First-principles data

α-quartz SiO2(0001) with 9.7 geminal silanols per nm², ordered monolayer of the silanetriol C11H27NO3Si (O-H* + R-Si(OH)3 → O-Si(OH)2R* + H2O, R = 11-aminoundecyl), 4.87 molecules per nm², 1 per cell / r2SCAN+rVV10 on rev-vdW-DF2 geometries (remark: not checked against measurements; the silanes aren't cross-linked; includes a rearrangement of the surface) / energy of reaction per attached molecule starting from the unfunctionalised substrate and the gas (negative if downhill): -1.51 eV
V_O+H complex in a-InSbO with In:Sb = 5:1, Fermi level at the conduction band minimum (CBM), statistics over 6 possible electron trap sites / HSE06 (remark: a learned potential made the glass; not checked against measurements) / fraction of sites with stable charge state +1: 100 %
single Hf atom adsorbed on Nb(110) / transition-state theory on RPBE with r2SCAN+rVV10's prefactor (remark: the same calculation in r2SCAN+rVV10 missed its lab check on barriers) / hop frequency per pathway in the easiest direction at 25 °C: 6.6e+07 s⁻¹ / hop frequency per pathway in the easiest direction at 100 °C: 4.8e+08 s⁻¹ / hop frequency per pathway in the easiest direction at 250 °C: 4.6e+09 s⁻¹ / hop frequency per pathway in the easiest direction at 400 °C: 1.6e+10 s⁻¹
vacancy of O at the head-to-tail 90° domain wall on (011) in polar orthorhombic (Pca21) HfO2, a twin that exchanges b and c, by the operation (a,c,b), charge 0, defect at (0.25, 0.75, 0.25) of the non-polar parent's cell, O site 3-fold in one domain and 4-fold in the other, one defect per 74 Å² of wall, wall moving with oxygen staying in its cation tetrahedron / r2SCAN on r2SCAN+rVV10 geometries (remark: not checked against measurements) / barrier to domain-wall motion in the defect-free reference, same wall area: 0.064 eV
Ru2Al3 [I4/mmm, no. 139], interstitial Br (Br(i)) diffusion / r2SCAN+rVV10 on rescaled r2SCAN geometries (remark: not checked against measurements; the small cell strains the interstitial, raising its energy; the small cell strains the saddle, raising its energy; reaching this path from the most stable site may cost more) / Em in the (001) plane (w/o ZPE): 2.19 eV / migration energy Em within the (001) plane including r2SCAN ZPE: 2.17 eV
sulfur-doped Si3Ge (P-4m2) containing 7.5×10²⁰ cm⁻³ of substitutional S_Ge (6.25% of that sublattice), chemically ordered alloy, periodic neutral impurities, r2SCAN lattice of the undoped host, spin-orbit coupling neglected / LAK on r2SCAN geometries (remark: not checked against measurements; its carriers are neither clearly free nor bound; the conduction band edge is ill-defined) / doping-induced shift of the lowest level of the split conduction band edge: -0.351 eV / spectral weight of the lowest CBM-derived level: 65 % / conduction band edge shift ΔEc on doping (second-lowest split level): 0.207 eV / spectral weight of the second-lowest CBM-derived level: 24 %
amorphous Ga-Zn oxide (Ga:Zn = 2:1), H atom (neighbours Ga at 1.60 Å (which has 3 O), Zn at 1.97 Å (3 O); nearest O at 2.71 and 2.74 Å) at an O vacancy holding two H (charge 0; as two H on metals; the missing O was bonded to 2 Ga and 1 Zn; nearest metals Ga at 2.0 Å, Zn at 2.0 Å, Ga at 2.3 Å, Ga at 3.2 Å and Ga at 3.2 Å) / r2SCAN (remark: such values missed their lab check, which had only other elements; a learned potential made the glass) / ²H quadrupole coupling constant C_Q: 0.081 MHz / asymmetry parameter η of the electric field gradient tensor: 0.07
amorphous In2O3, O atom (neighbours In at 2.06 Å (which has 5 O), In at 2.12 Å (6 O), In at 2.15 Å (6 O); 3.86 Å from the defect) at an O vacancy (charge +2; the missing O was bonded to 4 In; nearest metals In at 2.1 Å, In at 2.1 Å, In at 2.6 Å, In at 3.0 Å and In at 3.5 Å) / LAK on r2SCAN geometries (remark: such values missed their lab check; a learned potential made the glass) / ¹⁷O C_Q: 4.35 MHz / asymmetry parameter η of the electric field gradient tensor: 0.59
non-crystalline TiSi2O6, reaction Si-O + NH3 → Si-NH2 + H-O of one molecule with one Si-O bond, at one 1.66 Å bond chosen for a low-energy saddle point, where the Si under attack has 4 O neighbours and the leaving O has 1 Si and 1 Ti, its other bond lying at 142° to this one / PBE0-D3(BJ) on r2SCAN+rVV10 geometries (remark: not checked against measurements; a learned potential made the glass; other bonds change too; the search is unsure in glasses with a metal; counted from a lower form of the glass) / energy of the pre-reaction complex relative to the gas-phase molecule and the bare glass: -0.09 eV
HCOOH* decomposition into HCO* and OH* on the Ru(0001) surface carrying 1.3 chd per nm², 1.59 nm² cell, chd: 1,3-cyclohexadiene / harmonic transition-state theory on optB88-vdW//rev-vdW-DF2 (remark: the same calculation in rev-vdW-DF2 missed its lab check on clean surfaces' barriers; the search may have missed a lower arrangement of the layer; any barrier to entering the layer is left out) / log10 of the reactive uptake coefficient at 300 °C, excluding site blocking by the layer: 0.0
α-MoO3 [Pnma, no. 62], W interstitial (W(i)), using elemental reference phases for the atomic chemical potentials / HSE06 (remark: a lower state may be missing; a hybrid suits this metal reservoir poorly; not checked against measurements) / ΔHf (EF = E_VBM + Eg/2): -3.66 eV / favoured charge state with the Fermi energy at the middle of the band gap: 5 e / defect formation energy at the valence band maximum (q = +5): -12.46 eV / defect formation energy at the valence band maximum (q = +3): -8.80 eV / defect formation energy at the valence band maximum (q = +2): -6.28 eV / defect formation energy at the valence band maximum (q = +1): -3.57 eV
reaction Al(CH3CH(CH2)CH3)2(Cp)* → Al(CH3CH(CH2)CH3)(Cp)* + CH3CH(CH2)CH3* on Al-terminated D023-ZrAl3(110) / RPBE//rev-vdW-DF2 (remark: the top lies below the separated reactants or products) / transition-state energy referenced to the vapor-phase reactant: 0.53 eV